Computed values

* the reaction Ru(Me-amd)2(CO)2(g) + SiH4(g) → RuSi(s) + 2 CH3NCCH2(g) + 2 HCN(g) + 2 CO(g) + 5 H2(g), Me-amd: N,N'-dimethylacetamidinate: CCSD(T) with measured sublimation enthalpies and rev-vdW-DF2's formation energy of the solid reaction enthalpy at 298 K 5.60 eV
* elementary step *MoO2Br2 + *BH2 → *MoO2Br + *BH2Br on the Mo(110) surface: harmonic transition-state theory on RPBE//rev-vdW-DF2 log10 of the forward rate constant in s⁻¹ (200 °C, per site at unit coverages) 1.9, log10 of the forward rate constant in s⁻¹ (300 °C, per site at unit coverages) 3.8, log10 of the forward rate constant in s⁻¹ (400 °C, per site at unit coverages) 5.1, log10 of the backward rate constant in s⁻¹ (300 °C, per site at unit coverages) 9.9
* a-In–Ga–Zn–O with cation ratio In:Ga:Zn = 2:1:1, In atom (bonded to 5 O; to 6 O without the defect; 3.41 Å from the defect) at an O vacancy holding one H (charge -1; as H on metal; the missing O was bonded to 2 In and 1 Ga; nearest metals In at 1.9 Å, Ga at 2.1 Å, In at 2.3 Å, Zn at 2.7 Å and Zn at 3.2 Å): r2SCAN meta-GGA (remark: not checked against measurements; a learned potential made the glass; it may ionize in a larger cell; metals trap two of the electrons, and in HSE06 such forms are almost never as stable as charge +1; without the cell's charged background, about 0.2 eV higher per unit of positive charge; with the core hole its sign may differ) initial-state In 1s binding-energy shift (relative to its element's mean in the defect-free film) 0.27 eV, initial-state In 1s binding-energy shift (relative to the same atom without the defect) 0.08 eV
* gaseous AsCl(NEtMe), name: chloro(ethylmethylamido)arsenic: ωB97M-V//ωB97X-D3(BJ) (remark: not checked against measurements) adiabatic electron affinity 1.45 eV